Computed values

[PET-OMat-S (machine-learned potential)] Nb2SnSiAs2 in P-4m2, 1 + 1 superlattice: volume per atom = 18.3 Å^3/atom
[PET-OMat-S (machine-learned potential)] Cu₃Pt in I4/mmm, No. 139: volume per atom = 12.9 Å^3/atom